Computed values

crystal  symmetry  system  method  electronic DOS in a window of about ±0.4 eV centered on the Fermi energy [states/eV per atom]  elastic strain energy [meV atom⁻¹]  avg. in-plane stress (+ = tension) [GPa]
intermetallic ScCo<sub>4</sub>Al<sub>8</sub>  I4/mmm  +1.6% biaxial strain in the (110) plane  GGA-PBEsol  0.651  6.043  4.408
ordered Hf<sub>0.2</sub>Ti<sub>0.8</sub>Se<sub>2</sub>  P-3m1  +2.4% biaxial strain in the (0001) plane  PBE+D3(BJ)  0.295  9.483  2.994